Computed values

According to PBE, intermetallic Mo2Pt3 (P-3m1) (remark: doubtful: it includes the strain energy of another functional's geometry) has an energy of formation of 0.07 eV per atom.
According to PBEsol, GaAlO3 (Cm) (+2% biaxial strain in the (001) plane) has an energy relative to the unstrained cell of 8.393 meV/atom and a mean in-plane stress, positive in tension of 6.985 GPa.